| Crystal | Symmetry | System | Functional | Remark | Result |
|---|---|---|---|---|---|
| gas-phase dissociation Hf(NMe2)3(NEtMe) → Hf(NMe2)3 + NEtMe | - | - | PBE0-D3(BJ)//ωB97X-D3(BJ) | not checked against measurements | bond dissociation energy at 0 K 3.95 eV |
| (101̄4) surface of CoCl₂ | - | top Co atom (originally bonded to 5 Cl) carrying 2 HCOO (the surface has 2 Cl fewer), 1.49 nm^2 surface supercell | r2SCAN+rVV10 | - | Bader charge of the Co atom 1.30 e; total Bader charge of the ligands -1.39 e; outward displacement of the Co atom 0.22 Å; length of the Co atom's shortest bond to the surface 2.28 Å; number of the Co atom's remaining bonds to the surface 3 |
| substrate-free HfO₂ film with a thickness of 8 cation layers, cut parallel to the (011) plane of the polar Pca21 crystal | - | polar c axis, OH⁻ groups added to the positive face and H⁺ ions to the negative face, 2 of each per 37 Å² surface cell | r2SCAN on r2SCAN+rVV10 geometries | not checked against measurements; it may have no barrier to the lower form; sensitive to the arrangement of H; only metastable | vacuum level at the polarization's positive face minus that at its negative face 0.71 eV |
| a 3-atom Ni cluster on α-cristobalite SiO2(101) with 4.9 single silanols per nm² | - | unreacted with the surface | rev-vdW-DF2 | the same calculation in r2SCAN+rVV10 missed its lab check; rests on an intact structure that is metastable against reacting with the surface; the flat form isn't level | energy of the heaped or upright form less the flat-lying form 0.01 eV |
| In-Ga-Zn oxide (amorphous, 1:4:1 metal atomic ratio) | - | Zn atom (neighbours O at 1.95, 1.97, 2.05 and 2.09 Å; nearest metal Ga at 3.21 Å; 3.27 Å from the defect) at an O vacancy (charge +1; the missing O was bonded to 3 Ga; nearest metals Ga at 1.8 Å, Ga at 2.4 Å, Ga at 2.8 Å, Ga at 2.9 Å and Ga at 3.1 Å) | HSE06 on r2SCAN geometries | a learned potential made the glass; this form is never the stable one in HSE06 | net s spin on the atom (in its PAW sphere) 0.001 electrons; net p spin on the atom (in its PAW sphere) 0.001 electrons; net d spin on the atom (in its PAW sphere) 0.004 electrons |
| CuAl2 | I4/mcm | (310) surface, outer planes as cut: Al/Al/Al/Al at depths of 0.0/0.1/1.3/1.4 Å, axes: 6.0 × 6.0 × 4.9 Å | rev-vdW-DF2 | not checked against measurements | work function 4.1 eV |
| adsorbed CH₃Cl on the Si-terminated (011) facet of PtSi (axes chosen so that b < a < c) | - | - | RPBE//rev-vdW-DF2 | the same calculation in rev-vdW-DF2 missed its lab check | adsorption energy (negative if bound) 0.16 eV; formation energy (against CH4(g), HCl(g) and H2(g)) 1.10 eV |
| isolated GeO₂(110) slab of 5 cation planes built from the α-PbO₂-like Pbcn phase | - | Miller indices referred to a 4.3 × 5.3 × 4.8 Å cell, clean surface | r2SCAN+rVV10 | not checked against measurements | surface energy (mean of both faces) 1.7 J/m2; energy relative to the bulk rutile (P42/mnm) phase 448.0 meV per cation; energy of the crystal that it was cut from relative to the bulk rutile (P42/mnm) phase 99.7 meV per cation; magnitude of the difference between its faces' vacuum levels 0.01 eV |